Calculated properties

formula	space group	case	theory	remark	result
Pd2Al3	P-3m1	0.2 at.% excess Pd	RPBE + transition-state theory with r²SCAN vibrations	the same calculation in r2SCAN missed its lab check on diffusion in compounds; a lower path may exist	Ea of Pd net-transport diffusivity (not tracer) at 300 °C, ⊥ c 1.87 eV; log10 of the mass-transport (not tracer) diffusion coefficient of Pd in cm²/s at 100 °C in the basal plane -28.0; log10 of the mass-transport (not tracer) diffusion coefficient of Pd in cm²/s at 300 °C in the basal plane -19.2; log10 of the mass-transport (not tracer) diffusion coefficient of Pd in cm²/s at 400 °C in the basal plane -16.7
PdSi	Pnma, #62	0.2 at.% excess Pd	r²SCAN + transition-state theory with r²SCAN vibrations	this method missed its lab check on diffusion in compounds; a lower path may exist	Ea(Pd, ∥ c, 300 °C) for net transport, non-tracer 1.28 eV; log₁₀(Dc / cm² s⁻¹) for net Pd transport at 100 °C (non-tracer) -23.4; log₁₀(Dc / cm² s⁻¹) for net Pd transport at 300 °C (non-tracer) -17.4; log₁₀(Dc / cm² s⁻¹) for net Pd transport at 400 °C (non-tracer) -15.7; c-axis diffusion prefactor D0 for net mass transport of Pd (non-tracer) 8e-07 cm²/s; ΔV* for Pd diffusion ∥ c (net transport, not tracer) -0.59 atomic volumes